| Formula | Symmetry | Case | Method | Remark | Result |
|---|---|---|---|---|---|
| Ga-doped monoclinic ZrO2 (P21/c) with Ga on 6.25% of cation sites and charge-compensating vacancies on 1.56% of O sites | - | epitaxial constraint: polar phase (111), biaxial strain +1%, orientation of lowest energy for this phase, 1 SQS, Zr30Ga2O63 | r²SCAN+rVV10 | - | effective coordination number of gallium 5.1; mean bond length around Ga 1.985 angstrom; effective coordination number of zirconium 6.6; mean bond length around Zr 2.131 angstrom; effective coordination number of oxygen 3.3; mean bond length around O 2.118 angstrom |
| beta-Ga2O3 | C2/m, No. 12 | N_{i}, charge +1, spin 1, about Cs symmetry, nucleus: Ga with 5 O at 1.91 to 2.09 Å and 1 N at 2.04 Å, 2.04 Å from the atom with the most spin, mean of 2 alike | PBEsol on HSE06 geometries | the sign means little, as η is near 1 | nuclear quadrupole coupling constant (NQCC) of gallium-69 9.61 MHz |
| gaseous AlH2(OSiH3)⁺ | - | doublet, cation of: dihydrido(siloxo)aluminium | ωB97X-D3(BJ) | - | max. Hirshfeld spin on one terminal H atom at the central Al 0.40; Hirshfeld spin population on the siloxo ligand 0.41 |
| vacuum-separated HfO2 (100) slab containing 6 cation planes and constructed from the antipolar orthorhombic structure (space group Pbca) | - | 1 adsorbed NH3 per face per 26 Å² surface unit cell, indices based on a 10.0 × 5.2 × 5.0 Å unit cell | PBEsol on r²SCAN+rVV10 geometries | not checked against measurements; sensitive to the arrangement of H | unsigned vacuum potential jump ΔV_vac between opposite faces 0.01 eV |
| CH3I adsorbed on the α-cristobalite SiO2 (101) surface (4.9 single silanols nm⁻²) | - | molecular adsorbate, areal density 0.61 nm⁻² | r²SCAN+rVV10 | - | net atoms-in-molecules (Bader) charge on the adsorbate 0.04 e; vacuum level shift ΔE_vac due to adsorption -0.13 eV |
| bare C54-TiSi2(001) slab | - | tricarbonyl(trimethylenemethane)ruthenium adsorbed on a full inhibitor layer of pyridine (bound by pyridine → C5H4N* + H*; 3.8 per nm²), surface cell area 1.57 nm² | r²SCAN+rVV10 | the slab has a lower form | nearest-neighbor distance from the molecule's C to inhibitor H 2.61 angstrom; vertical position of the precursor's Ru atom relative to the topmost non-hydrogen atom of the unperturbed layer, positive above 1.9 angstrom; net molecular charge in the adsorbed state (Bader partitioning) -0.03 e |
| gas-phase dissociative electron attachment e⁻ + InMe2(StBu) → InMe(StBu) + CH3⁻ | - | - | PBE0-D3(BJ)//ωB97X-D3(BJ) | not checked against measurements | reaction threshold energy from thermochemistry at 0 K 2.62 eV |
| zincblende BAs | - | Co_{B}, defect charge -1, spin moment 3 μB, concentration 1·10²⁰ cm⁻³, neglecting scattering by free electrons and holes | r²SCAN + T-matrix and Boltzmann transport | this method missed its lab check on dopants that give free carriers; leaves out scattering by the defect's spin or reorientation | 200 K lattice thermal conductivity 218 W/m·K; 400 K lattice thermal conductivity 136 W/m·K; 600 K lattice thermal conductivity 106 W/m·K |
| Cu | Fm-3m, No. 225 | free-standing (100) nanofilm (thickness 1.07 nm), 6 atomic planes, ordered array of 7.8 O adatoms per nm² on the upper surface, at 300 K, current flow in the [001] direction | r²SCAN | not checked against measurements | Sharvin conductance per width GSh/W at a Fermi-level offset of -0.2 eV 10.6 G₀/nm; Sharvin conductance per width GSh/W at a Fermi-level offset of -0.1 eV 10.7 G₀/nm; Sharvin conductance per width GSh/W at a Fermi-level offset of +0.1 eV 11.4 G₀/nm; Sharvin conductance per width GSh/W at a Fermi-level offset of +0.2 eV 10.4 G₀/nm |
| gaseous SnHBr2 | - | name: dibromohydridotin | ωB97X-D3(BJ) | - | harmonic normal-mode frequency no. 1 of 6 counted from the lowest 74 cm^-1; harmonic normal-mode frequency no. 2 of 6 counted from the lowest 261 cm^-1; harmonic normal-mode frequency no. 3 of 6 counted from the lowest 277 cm^-1; harmonic normal-mode frequency no. 4 of 6 counted from the lowest 482 cm^-1; harmonic normal-mode frequency no. 5 of 6 counted from the lowest 518 cm^-1; harmonic normal-mode frequency no. 6 of 6 counted from the lowest 1843 cm^-1 |
| gas-phase reaction MoO2(NH2)2 → MoO2(NH2) + NH2 | - | - | a collision-limit estimate on ωB97M(2)//PBE0-D3(BJ) | not checked against measurements | upper-limit estimate of log10(k∞ / s⁻¹) at T = 200 °C -22.3; upper-limit estimate of log10(k∞ / s⁻¹) at T = 300 °C -15.2; upper-limit estimate of log10(k∞ / s⁻¹) at T = 400 °C -10.3 |
| isolated system of one neutral indium atom and one neutral hafnium atom | - | lowest-energy electronic solution found, head-on encounter, energy as ECM | scalar-relativistic LDA | not checked against measurements; lacks spin-orbit coupling, which matters here | r_min(E = 1 eV) 2.083 angstrom; r_min(E = 3 eV) 1.972 angstrom; r_min(E = 10 eV) 1.762 angstrom; r_min(E = 30 eV) 1.513 angstrom; r_min(E = 100 eV) 1.220 angstrom |
| NbC | Fm-3m, No. 225 | Co_{i} | optB86b-vdW on r²SCAN geometries | not checked against measurements | heat of solution of Co from bulk cobalt 3.72 eV |
| gas-phase dissociative electron attachment e⁻ + Hdmpd → CH3C(CH)CH3 + CH3CCH2⁻ | - | parent molecule: 2,4-dimethyl-1,3-pentadiene | PBE0-D3(BJ)//ωB97X-D3(BJ) | not checked against measurements | reaction threshold energy from thermochemistry at 0 K 4.14 eV |
| Co/1T-HfSe2 monolayer with one upper-face Se monovacancy (one Co atom, no substrate) | - | adatom arriving from the upper side, at its relaxed position, 47-atom periodic layer | HSE06+rVV10 on r²SCAN+rVV10 geometries | the spin state depends on the k-mesh | highest occupied eigenvalue aligned to the electrostatic vacuum potential on the atom's side -4.94 eV; lowest unoccupied eigenvalue aligned to the electrostatic vacuum potential on the atom's side -4.67 eV |
| pristine MgO(100) | - | etch step *MgBr + HBr(g) → *MgBr-Br + H (on 1 O) (HBr splitting its H-Br bond; once the site has reacted with 1 HBr), cell area 1.41 nm² | rev-vdW-DF2//r²SCAN+rVV10 | not checked against measurements | adsorption energy E_ads before reaction (negative = exothermic) -0.67 eV |
| GaP | F-43m | Ge on P's site at the coherent twin boundary on (111), a rotation twin, charge -1 | PBEsol on rescaled r²SCAN geometries (VASP) | not checked against measurements; uncertain by about 0.005 eV from the potential step across the fault | dopant segregation energy at the site closest to the fault plane, taken from the side of the polar fault with the lower dopant energy, negative values meaning segregation is favored 0.003 eV; minimum segregation energy over sites near the planar fault, for the side of the polar fault on which the defect has the lower energy, negative if bound to the fault -0.001 eV |
| anatase TiO2 | - | Mg_{Ti}, defect charge of 0 | r²SCAN | such values missed their lab check; metastable, as the same atoms form a lower defect | initial-state O 1s core-level binding energy shift relative to the pristine crystal for an atom 3.9 Å from the defect center 2.08 eV |
| a 3-atom In cluster on Ru(0001), with a quarter layer of O in hcp hollows (2×2) | - | lowest heaped or upright form | r²SCAN+rVV10 | the slab's magnetism may be an artefact; the heaped form may be barely stable, or a saddle | minimum intra-cluster In-In bond length 3.02 angstrom; shortest bond length to surface Ru 2.70 angstrom; Q_Bader of the cluster 1.00 e; cluster-projected net spin moment, Hirshfeld scheme 0.0 μ_B; adhesion energy from a single-point free-cluster reference at the supported geometry (positive if bound) 5.34 eV |
| bare Mo(110) surface | - | O atom (bonded to H and C, and to 2 Mo of the surface) of intact adsorbed EtOH, surface coverage 0.89 nm⁻² | RPBE ΔSCF on r²SCAN+rVV10 geometries | not checked against measurements | core-level O 1s binding-energy shift (relative to O bonded to H and C in gaseous EtOH, after adding the adsorbate-free surface's work function) -0.54 eV |
| gas-phase reaction Si(NHtBu)4 → Si(NH2)(NHtBu)3 + Me2C=CH2 | - | - | ωB97M-V//PBE0-D3(BJ) | not checked against measurements | ΔH_298K for the reaction 64.5 kJ mol⁻¹; free energy change ΔG for the reaction at 298 K, 1 bar 3 kJ mol⁻¹; free energy change ΔG for the reaction at 500 K, 1 bar -41 kJ mol⁻¹; free energy change ΔG for the reaction at 700 K, 1 bar -85 kJ mol⁻¹ |
| wz-AlN:Ca,Si with 12.5% Ca and 12.5% Si as percentages of all cation sites | - | 0 GPa, Al36Ca6Si6N48 quasirandom supercell, single configuration, one polar domain | HSE06 | not checked against measurements | piezoelectric tensor component e33 1.41 C m⁻²; piezoelectric tensor component e31 -0.52 C m⁻²; piezoelectric tensor component e15 -0.36 C m⁻²; effective piezoelectric stress coefficient e31,f of a clamped film -1.00 C m⁻² |
| Cu on free-standing pristine 1L 1H-WSe2 under +6% biaxial strain (tensile) | - | - | RPBE on r²SCAN+rVV10 geometries | not checked against measurements | penetration barrier through the sheet from the landing site 0.92 eV |
| cyclo[C(CH)CHCHCHCH]_ad + O_ad → cyclo[C(C)CHCHCHCH]_ad + OH_ad on the (211) surface of Rh | - | - | harmonic transition-state theory on optB88-vdW//rev-vdW-DF2 | the same calculation in rev-vdW-DF2 missed its lab check on barriers | log10 of the forward rate coefficient in s⁻¹ per surface site at 200 °C, for unit coverages of the reactants 5.0; log10 of the forward rate coefficient in s⁻¹ per surface site at 300 °C, for unit coverages of the reactants 6.4; log10 of the forward rate coefficient in s⁻¹ per surface site at 400 °C, for unit coverages of the reactants 7.4; log10 of the site-normalized backward rate constant in s⁻¹ at unit coverages, 300 °C 1.9 |